α-cristobalite SiO2(101) with 4.9 single silanols per nm², etch step (*CH2)Si(CH3)3 + HF(g) → *CH3 + SiF(CH3)3(g) (HF breaking the last Si-C back bond), 1.63 nm² cell / HSE06-D3(BJ)//r²SCAN+rVV10 with a CCSD(T) cluster correction (remark: not checked against measurements) / initial-state adsorption energy E_ad (negative for binding): -0.61 eV / ΔE (separated reactants → separated products): -1.17 eV / reaction energy ΔE_r (free reactants to adsorbed products, desorption excluded): -1.82 eV / energy required to desorb the volatile reaction product: 0.65 eV
Si(100)-(2×1), with one H on each dimer atom, reaction Si-H* + B(OEt)3 → Si-B(OEt)2* + EtOH (ligand exchange on a hydrogen-ended surface), 1.18 nm² cell / RPBE//r²SCAN+rVV10 (remark: not checked against measurements) / reactant E_ad (negative for exothermic adsorption): 0.37 eV / ΔE_rxn (separated reactants → separated products): 1.40 eV / energy of reaction ΔE_r at the most favourable site studied (reactants and products both separated): 1.27 eV / energy of reaction with all products still adsorbed, relative to the isolated reactants: 1.84 eV / energy cost of releasing the product molecule from the surface into the gas phase: -0.44 eV
mono-H-terminated Ge(111), one H per top-layer Ge, etch step (*Ge)GeH2F + H(g) → *Ge• + GeH3F(g) (H• breaking the last Ge-Ge back bond), in-plane supercell area: 1.25 nm2 / HSE06-D3(BJ)//r²SCAN+rVV10 with a CCSD(T) cluster correction (remark: not checked against measurements) / binding energy of the reactant on the surface before reaction (negative if bound): 0.00 eV / ΔE_rxn (separated reactants → separated products): -0.92 eV / energy of the adsorbed products relative to the separated reactants, before desorption: -1.17 eV / reaction energy of the product desorption step: 0.26 eV
clean InAs(001)-β2(2×4), reaction In(CH3)3(g) → In(CH3)2* + CH3* (dissociative adsorption; In(CH3)2 goes to the As atom and CH3 to the In atom) at a threefold atom at the trench's edge and the dimer atom that it bears (bare In and bare As), 2.96 nm² cell / RPBE//r²SCAN+rVV10 (remark: not checked against measurements) / pre-reaction adsorption energy, negative when bound: 0.14 eV / E_rxn (product vs. separated reactants): -0.37 eV